Simulation summary

Task: estimate the MS-PBEl result for a neutral P antisite on the Al site (6-fold site) in barium aluminum phosphide (Ba5Al5P) (#187) (44-atom supercell).
Answer: density of states within about 0.4 eV of the Fermi level 0.409 states/eV per atom